DFT results

1. TaSiC2(10-10) slab (space group P63mc), 11.1 Å film: GGA-PBE mean distance to the closest neighbouring atom 1.931 Å, height difference between the highest and lowest nuclei in the film 10.49 Å, shortest nearest-neighbor distance 1.810 Å